Formula  Space group  Theory  Calculated E_gap [eV]
HfV2Mn3  P4/mmm  GGA-PBEsol  0.00
Al1 Sc6 Sn1  P4/mmm  HSE  0.00